With DFT (PBEsol), we obtain for substitutional Al on the Ag site at the 1/2⟨110⟩ edge dislocation in cubic silver in Fm$\bar{3}$m (1/2⟨110⟩(111) slip system, dislocation line along ⟨112⟩, one defect every 9.9 Å along the dislocation) a shortest interatomic distance to Al in the bulk crystal of 2.84 Å and a Lowdin charge of Al, bulk of -1.12 e.